Calculated properties

* gaseous HfCl4(PH3), name: tetrachloro(phosphine)hafnium: binary-encounter-Bethe (BEB) theory on G0W0 levels//ωB97X-D3(BJ) (remark: not checked against measurements) total ionization cross section at an incident electron energy of 12 eV 0.296 Å², total ionization cross section at an incident electron energy of 15 eV 3.31 Å², total ionization cross section at an incident electron energy of 20 eV 9.14 Å², total ionization cross section at an incident electron energy of 30 eV 16.5 Å², total ionization cross section at an incident electron energy of 50 eV 21.9 Å², total ionization cross section at an incident electron energy of 70 eV 22.6 Å²
* C₅HF₆O₂⁻ binding to [Ce(H₂O)₈]³⁺ in water to give [Ce(C₅HF₆O₂)(H₂O)₆]²⁺ with release of 2 H₂O, ligand, in any protonation state: hexafluoroacetylacetonate: ωB97M-V/C-PCM//B3LYP-D4 with no outer waters (remark: the same calculation in ωB97M-V/SMD missed its lab check) log10 of the stability constant at 25 °C 10.2
* hydroxylated monoclinic HfO2(001), with 7.6 bridging OH per nm², band of the O-H stretch of hydrogen-bonded OH bonded to two Hf (the 2nd highest in wavenumber of 3 such; one mode per cell) at the reacting site before the step O-H* + (O)2HfCl2* → (O)3HfCl* + HCl (earlier: HfCl4 binds at O-H and loses Cl as HCl, then the grafted group loses Cl as HCl to another O-H; one surface proton had also moved), 1.1 nm² cell: rev-vdW-DF2 (remark: such values missed their lab check in r2SCAN+rVV10) vibrational frequency in the harmonic approximation 3139 1/cm
* wurtzite AlN (P63mc), Y on Al's site next to Y on Al's site, charge -1, spin 1/2, about Cs symmetry, nucleus: Y with 5 N at 2.15 to 3.03 Å, part of the defect and with the most spin, mean of 2 alike: PBEsol on HSE06 geometries Voronoi spin population of the atom 0.189 electrons
* bilayer of ZrSSe (Se-Zr-S from the bottom) on ZrSSe (S-Zr-Se from the bottom) in AbC AbC stacking, registry given bottom first, anions in caps: rev-vdW-DF2 (remark: not checked against measurements) VB edge position relative to E_vac on the upper side -5.964 eV, conduction band edge Ec relative to the vacuum level on the upper side -5.383 eV
* amorphous In-Ga oxide (In:Ga = 1:2), O atom (bonded to 2 In and 1 Ga; 3.58 Å from the defect) at interstitial H (charge -1; as a hydroxyl; nearest metals Ga at 2.4 Å, Ga at 2.6 Å, In at 2.6 Å, Ga at 2.7 Å and In at 3.0 Å): LAK on r2SCAN geometries (remark: such values missed their lab check; a learned potential made the glass; metals trap two of the electrons, and in HSE06 such forms are almost never as stable as charge +1) C_Q(¹⁷O) 2.59 MHz
* Ru(C6H6)(tmm) adsorbed on Ru(0001) precovered with 7.5 CO per nm², 1.59 nm² cell, tmm: trimethylenemethane: optB88-vdW//rev-vdW-DF2 (remark: the same calculation in rev-vdW-DF2 missed its lab check on clean surfaces) adsorption energy E_ads (negative = bound) -1.69 eV, shift in adsorption energy vs. the clean surface (positive if weaker) -0.04 eV
* diamond cubic Si (Fd-3m), Au on Si's site next to N on Si's site, in its lowest form at each charge: DD-r2SCAN (remark: the spin is unsure) acceptor level (0/-) above Ev 0.73 eV, rate of change with pressure of ET − EV for the (0/-1) level 0 meV/GPa, shift per unit pressure of the (0/-1) trap depth measured from the conduction band edge, EC − ET -17 meV/GPa
* an O vacancy in amorphous In-Al-Zn oxide (In:Al:Zn = 3:1:2), mean over 3 sites with 2 In + 1 Zn around the O site: hybrid DFT (HSE06) (remark: a learned potential made the glass; not checked against measurements; the RPA puts such levels lower in energy; some of its traps are shallow in r2SCAN, and may ionise in a larger cell) transition level (2+/0) below Ec -0.21 eV, (+2/0) charge transition level below the conduction band minimum, after any downhill hop in each charge state -0.33 eV, (+2/0) level depth below EC, both charge states fixed at one site -0.04 eV
* the reaction Mo(NH3)P(PF3)* → Mo(NH3)(PF3)* + P* on Mo/N-terminated β-Mo2N(001): optB88-vdW//rev-vdW-DF2 (remark: this method puts whole depositions too far uphill) ΔE_rxn (species adsorbed separately) 0.49 eV
* gaseous YCl2(NMe2), name: dichloro(dimethylamido)yttrium: ωB97M-V//ωB97X-D3(BJ) N 2p contribution to the hole orbital after ionisation without geometry relaxation 68 %, H 1s contribution to the hole orbital after ionisation without geometry relaxation 17 %, Y 4d contribution to the hole orbital after ionisation without geometry relaxation 8 %, r_rms of the orbital vacated on vertical ionisation 1.5 Å
* a single Hf adatom at an A step (with a square microfacet) of Ag(111): r2SCAN+rVV10 (remark: the adatom is metastable, as it's lower once it enters or rearranges the surface) step attachment energy at the ascending step edge, relative to the terrace (negative if bound to the step) -1.014 eV
* initially bare cubic TaN(100), then modified (added O: 5.2 per nm²), recoil ejection of O from the surface, 8.864 eV O recoil perpendicular to and away from the surface, outermost site, 2 O–Ta surface bonds, cell area 0.77 nm², 0 K, one run: r2SCAN molecular dynamics kinetic energy of the oxygen atom's motion normal to the surface at 5.39 fs into the trajectory 7.05 eV, kinetic energy of the oxygen atom's motion normal to the surface at 11.87 fs into the trajectory 4.17 eV, kinetic energy of the oxygen atom's motion normal to the surface at 20.43 fs into the trajectory 2.47 eV, kinetic energy of the oxygen atom's motion normal to the surface at 29.12 fs into the trajectory 1.66 eV, kinetic energy of the oxygen atom's motion normal to the surface at 41.64 fs into the trajectory 1.08 eV, kinetic energy of the oxygen atom's motion normal to the surface at 58.81 fs into the trajectory 0.76 eV
* GaSb(110) clean surface, reaction H2S(g) → SH* + H* (dissociative adsorption; SH goes to the Ga atom and H to the Sb atom) at two bonded surface atoms (bare Ga and bare Sb), cell cross-section 1.58 nm² parallel to the surface: HSE06-D3(BJ)//r2SCAN+rVV10 (remark: r2SCAN+rVV10 missed its lab check on barriers) activation energy from the adsorbed state 1.13 eV, transition-state energy relative to the separated reactants 0.24 eV, backward reaction barrier 1.12 eV
* amorphous In₂O₃ (a-In₂O₃), O atom (bonded to 3 In at 1.99 to 2.13 Å), no defects, quench #5: DFT (r2SCAN) (remark: such values missed their lab check; a learned potential made the glass) C_Q(¹⁷O) 3.67 MHz, electric-field-gradient (EFG) asymmetry η 0.56
* Mo (Im3̄m), Cu at a substitutional site (Cu_Mo), 108-atom host supercell: DFT (r2SCAN) partial charge on copper from Bader analysis -0.39 e, d_min(Cu-Mo) 2.75 Å, off-centre shift of copper relative to its lattice site 0.00 Å, number of nearest neighbors of the Cu atom 8, Ω_rel -3.0 Å^3, average principal value of the force-dipole tensor -5.0 eV
* Zn2SnO4 (P4122) with Ti on 25% of the Sn sites (3.1×10²¹ cm⁻³), periodic array of neutral dopants, at the undoped r2SCAN lattice, no spin-orbit coupling: HSE06 on r2SCAN geometries (remark: not checked against measurements) shift of the lowest VBM sublevel (doped − undoped) 0.008 eV, spectral weight in the lowest-energy level arising from valence band edge splitting 73 %, energy of the second-lowest VBM-derived level in the doped crystal relative to the undoped VBM 0.080 eV, share of the valence-band-edge spectral weight in the second-lowest split level 22 %
* non-crystalline Ga-Zn oxide of metal composition Ga:Zn = 5:1, O atom (bonded to 3 Ga; 2.41 Å from the defect) at interstitial H (charge -1; as H on metal; nearest metals Zn at 1.6 Å, Ga at 1.7 Å, Ga at 3.0 Å, Ga at 3.1 Å and Ga at 3.6 Å): DFT (r2SCAN) (remark: such values missed their lab check; a learned potential made the glass; usually not the lowest form at this charge) C_Q(¹⁷O) 5.51 MHz, electric-field-gradient (EFG) asymmetry η 0.25
* β-Si₃N₄, Mg-Ti pair (Mg_Si–Ti_Si), lowest formation energy configuration for each q: DFT (r2SCAN) (remark: not checked against measurements) V_rel (q = 0) 13.7 Å^3, formation energy sensitivity to equibiaxial tensile strain in the (001) plane for the defect with charge 0, ∂E_form/∂ε -505 meV/%, strain derivative of the defect formation energy for uniaxial stress along [100] (tensile strain positive), charge state 0, minimum over defect orientations -246 meV/%, strain sensitivity of the defect formation energy under [100] uniaxial tensile stress, signed maximum over orientations (q = 0) -91 meV/%
* cubic Y₂O₃, Ni dopant on an Y site (Ni_Y), Y site type: 6 × O at mean 2.28 Å, spin polarization 0 μB at q = +1 and 1 μB at q = 0: hybrid DFT (HSE06) (remark: a lower electronic state was found; such values missed their lab check) full width at half maximum of the emission band at 0 K for electron capture at charge +1 0.53 eV
* Ce-doped rutile TiO₂ (1 Ce replacing Ti in 16 formula units), Cm phase, relaxed to zero stress: r2SCAN+rVV10 (remark: not checked against measurements; the rutile cell can't hold a distortion that may lower it) average bond length dav of Ti 1.956 Å, shortest Ti bond length 1.885 Å, ECN of Ti 5.9, Δr_max(Ti) from the ideal site 0.12 Å, average bond length dav of Ce 2.189 Å, shortest Ce bond length 2.167 Å
* gaseous Hf(NH2)(NMe2)2, name: amidobis(dimethylamido)hafnium: G0W0@ωB97X-D3(BJ)//ωB97X-D3(BJ) (remark: not checked against measurements) ionisation energy of occupied level 1, counted from the highest, degenerate levels grouped 5.6 eV, ionisation energy of occupied level 2, counted from the highest, degenerate levels grouped 8.2 eV, ionisation energy of occupied level 3, counted from the highest, degenerate levels grouped 8.5 eV, ionisation energy of occupied level 4, counted from the highest, degenerate levels grouped 9.4 eV, ionisation energy of occupied level 5, counted from the highest, degenerate levels grouped 11.0 eV, ionisation energy of occupied level 6, counted from the highest, degenerate levels grouped 11.2 eV
* non-crystalline In-Ga oxide of metal composition In:Ga = 1:1, O atom (neighbours Ga at 1.83 Å (which has 4 O), Ga at 1.94 Å (4 O), In at 2.08 Å (5 O); 2.47 Å from the defect) at interstitial H (charge -1; as H on metal; nearest metals Ga at 1.6 Å, In at 2.0 Å, Ga at 2.7 Å, In at 2.7 Å and Ga at 3.3 Å): DFT (r2SCAN) (remark: such values missed their lab check; a learned potential made the glass; usually not the lowest form at this charge) C_Q(¹⁷O) 5.52 MHz, electric-field-gradient (EFG) asymmetry η 0.13
* non-crystalline In-Zn oxide of metal composition In:Zn = 1:5, Zn atom (bonded to 4 O; 2.23 Å from the defect) at interstitial H (charge +1; as a hydroxyl; nearest metals Zn at 2.2 Å, Zn at 2.4 Å, Zn at 2.6 Å, Zn at 2.7 Å and In at 2.8 Å): HSE06 on r2SCAN geometries (remark: such values missed their lab check; a learned potential made the glass) C_Q (e²qQ/h) of ⁶⁷Zn -13.3 MHz
* isolated Al atom adsorbed at the B-type ledge of Pt(111) (triangular microfacet geometry): transition-state theory on r2SCAN+rVV10 with PBEsol's prefactor (remark: this method missed its lab check on barriers; the slab's magnetism may be an artefact) adatom jump rate per path on the terrace at 25 °C 7.4e+07 s⁻¹, adatom jump rate per path on the terrace at 100 °C 6.8e+08 s⁻¹, adatom jump rate per path on the terrace at 250 °C 8.4e+09 s⁻¹, adatom jump rate per path on the terrace at 400 °C 3.4e+10 s⁻¹
* β-Ga₂O₃ (C2/m), Hf-H pair (Hf_Ga–Hᵢ), lowest formation energy configuration for each q: DFT (r2SCAN) (remark: not checked against measurements) lowest eigenvalue of the elastic dipole tensor in charge state 0 (positive for lattice expansion) 10.0 eV, middle principal value of the elastic dipole tensor Pij at q = 0 (positive = expands the crystal) 14.2 eV, P1 in the 0 charge state (elastic dipole principal values ordered P1 ≥ P2 ≥ P3, positive for dilatation of the crystal) 15.1 eV
* a-SiO₂ terminated by OH at an areal density of 4.1 nm⁻², band of the bend of OH bonded to Si (the 2nd highest in wavenumber of 3 such; one mode per cell) at the reacting site after the step O-H* + SiMe3(NC4H8) → O-SiMe2(NC4H8)* + CH4, cell covering 1.5 square nanometres: rev-vdW-DF2 (remark: not checked against measurements; one small patch, and a learned potential made the glass; the product may have lower forms) IIR per cell (E ⊥ surface) 15 km/mol
* N2 Ta1 Ti1 (I4₁/amd), interstitial Ga atom (Gaᵢ), ordered alloy: RPBE on r2SCAN geometries (remark: not checked against measurements; it pushes an atom of N off its site) dissolution energy of Ga, referenced to bulk Ga 8.86 eV
* lone niobium atom on a free-standing one-layer 1T-PtS₂ membrane with two S vacancies, one in each face and as near each other as possible: RPBE on r2SCAN+rVV10 geometries (remark: not checked against measurements; may not be converged; the empty opening is metastable; at its deepest site the atom has taken the place of one Pt, which it pushed off; a lower state that displaces an atom of the sheet isn't counted) energy barrier for passing through the monolayer from its lowest-energy site 1.89 eV
* rutile SnO2 (P42/mnm), P on O's site, charge +3, P relaxed off the site, like an interstitial beside a vacancy: hybrid DFT (HSE06) interatomic distance from P to each of its 2 nearest O among the neighbours of P and of its original site 1.63 Å, longitudinal force constant between P and each of the 2 nearest O atoms neighboring it or its starting site 20.2 eV/Å², interatomic distance between P and the closest of the tin atoms neighboring it or its unrelaxed position 2.39 Å, stretching constant k(P–Sn) for the nearest Sn among atoms neighboring P or its starting site 15.6 eV/Å², P–Sn distance for the 2nd to 3rd nearest Sn atoms among the neighbors of P and of its initial site 3.10 Å, k_stretch(P–Sn) for the 2nd–3rd nearest Sn neighbouring P or its starting site 1.8 eV/Å²
* wurtzite-type ZnO with beryllium substituted on 8.33% of the cation sites, (0001) thin film, +3% epitaxial strain, one Zn₄₄Be₄O₄₈ SQS supercell, lowest unconstrained path found for ferroelectric switching of 48 f.u.: DFT (PBEsol) (remark: not checked against measurements) polarization switching barrier 44.9 meV per formula unit
* reaction Rh(acac)(cod)* → Rh(cod)* + acac* on Rh(111) precovered with 4.5 C2H5 per nm², 1.57 nm² cell, acac: acetylacetonate, cod: 1,5-cyclooctadiene: harmonic transition-state theory on optB88-vdW//rev-vdW-DF2 (remark: the same calculation in rev-vdW-DF2 missed its lab check on clean surfaces' barriers; the barrier may be too high, as the path starts above the reactants' lowest state; may be too fast, as any rise to the separated fragments isn't counted) log10(k1/s⁻¹), forward step, T = 200 °C -7.4, log10(k1/s⁻¹), forward step, T = 300 °C -4.3, log10(k1/s⁻¹), forward step, T = 400 °C -2.1, common logarithm of the reaction probability per surface collision from the gas phase at 300 °C, layer blocking not included -13.5